V4CrFe3 (P4/mmm); r²SCAN (remark: doubtful); density of states within about 0.4 eV of the Fermi energy 0.657 states/eV per atom; spin polarization near E_F 10.03 %; highest spin magnetic moment among all atomic sites 2.602 μ_B
Ru3Ta4W (I4/mmm), niobium atom occupying a tantalum lattice site, 1-in-16 replacement; SCAN+rVV10; density of states within about 0.4 eV of the Fermi energy 0.805 states/eV per atom
Ba3CaMg (Cmcm), neutral magnesium vacancy, 30 atoms/cell; r²SCAN; density of states within about 0.4 eV of the Fermi energy 1.387 states/eV per atom
D022 TiAl3 (I4/mmm), Sb substituting for Al (site 1 of 2), 1 in 27; PBEsol; density of states within about 0.4 eV of the Fermi energy 0.397 states/eV per atom
AuCo3Sb12 (R-3); SCAN+rVV10; density of states within about 0.4 eV of the Fermi energy 0.429 states/eV per atom
HfSe3TeZr (P-3m1), neutral hafnium vacancy, 36 atoms/cell; rev-vdW-DF2; density of states within about 0.4 eV of the Fermi energy 0.382 states/eV per atom
CaSc2Pt3 (P4/mmm), Ag substituting for Pt (14-fold site), 1 in 12; PBEsol; density of states within about 0.4 eV of the Fermi energy 0.522 states/eV per atom
Fe3PtAl4 (P4/mmm); r²SCAN (remark: doubtful); density of states within about 0.4 eV of the Fermi energy 0.500 states/eV per atom; spin polarization near E_F -35.84 %; highest spin magnetic moment among all atomic sites 2.377 μ_B
S8Sn2TiW (C2/m); PBEsol; density of states within about 0.4 eV of the Fermi energy 0.422 states/eV per atom
Mg2Ti4CN (P-3m1); r2SCAN+rVV10; density of states within about 0.4 eV of the Fermi energy 0.634 states/eV per atom
C3Ge5Si5Sn3 (Pm), neutral carbon on the germanium site (site 2 of 5), 32 atoms/cell; r2SCAN+SOC; density of states within about 0.4 eV of the Fermi energy 0.091 states/eV per atom
CaZnIn5 (P4/mmm), Hf substituting for Ca, 1 in 4; HSE06; density of states within about 0.4 eV of the Fermi energy 0.342 states/eV per atom
Ir3Sc2Sn2 (R3m); HSE12s; density of states within about 0.4 eV of the Fermi energy 0.280 states/eV per atom
In5Sc3 (Cmmm), neutral indium vacancy (site 3 of 3), 32 atoms/cell; HSEsol; density of states within about 0.4 eV of the Fermi energy 0.497 states/eV per atom
Rh9Ti2Zn (P4/mmm), neutral zinc vacancy, 48 atoms/cell; HSE06; density of states within about 0.4 eV of the Fermi energy 0.603 states/eV per atom
Ca2O7Ru2 (I41/amd); vdW-DF2; density of states within about 0.4 eV of the Fermi energy 0.713 states/eV per atom
nickel aluminate (I41/amd), iron atom occupying an aluminum lattice site, 1-in-8 replacement; PBEsol; density of states within about 0.4 eV of the Fermi energy 0.460 states/eV per atom; spin polarization near E_F -99.18 %; total spin magnetic moment of the cell 9 μ_B; highest spin magnetic moment among all atomic sites 1.492 μ_B
Mo3S6Se2Ta (P-6m2), phosphorus atom occupying a sulfur lattice site (site 3 of 3), 1-in-18 replacement; r2SCAN+D3(BJ); density of states within about 0.4 eV of the Fermi energy 0.273 states/eV per atom
Nb14WZn (P4/mmm), neutral Nb vacancy (site 4 of 5), 32-atom cell; PBEsol; density of states within about 0.4 eV of the Fermi energy 1.091 states/eV per atom
AlAs4In3 (R-3m); r²SCAN; density of states within about 0.4 eV of the Fermi energy 0.441 states/eV per atom
Hf4Ti4Ni3Pd (Pm); vdW-DF-cx; density of states within about 0.4 eV of the Fermi energy 1.009 states/eV per atom
Hf6N7Ti (R-3), neutral titanium on the hafnium site, 28 atoms/cell; mBEEF; density of states within about 0.4 eV of the Fermi energy 0.351 states/eV per atom
D024 Pt3Ti, silver atom occupying a titanium lattice site (site 1 of 2), 1-in-8 replacement; HISS; density of states within about 0.4 eV of the Fermi energy 0.384 states/eV per atom
Zr3Mn8Al (P3m1), Mo substituting for Zr (next to 12 Mn and 4 Zr), 1 in 9; r²SCAN (remark: doubtful); density of states within about 0.4 eV of the Fermi energy 0.913 states/eV per atom; spin polarization near E_F -1.61 %; total spin magnetic moment of the cell 2.635 μ_B; highest spin magnetic moment among all atomic sites 2.419 μ_B
BLaPt2 (P3212), strontium atom occupying a lanthanum lattice site, 1-in-9 replacement; PBEsol; density of states within about 0.4 eV of the Fermi energy 0.314 states/eV per atom
Ag3Cu7 (R-3m), magnesium atom occupying a silver lattice site (next to 9 Ag and 3 Cu), doped with 16.7% magnesium; r²SCAN; density of states within about 0.4 eV of the Fermi energy 0.281 states/eV per atom
NbPd2 (Immm), indium atom occupying a palladium lattice site, 1-in-18 replacement; r2SCAN+rVV10; density of states within about 0.4 eV of the Fermi energy 0.565 states/eV per atom
Hf5Pt3 (I4/mcm), neutral platinum on the hafnium site (4-fold site), 32 atoms/cell; r²SCAN; density of states within about 0.4 eV of the Fermi energy 0.916 states/eV per atom
Sc3Y5 (P4mm), neutral scandium vacancy (next to 6 Sc and 6 Y), 32 atoms/cell; PBEsol; density of states within about 0.4 eV of the Fermi energy 1.691 states/eV per atom
omega-titanium; PBEsol; density of states within about 0.4 eV of the Fermi energy 1.144 states/eV per atom
AgCl6CuTl2 (I4/mmm); HSE06; density of states within about 0.4 eV of the Fermi energy 0.201 states/eV per atom
Al2CuRh3 (P4/mmm); SCAN; density of states within about 0.4 eV of the Fermi energy 0.547 states/eV per atom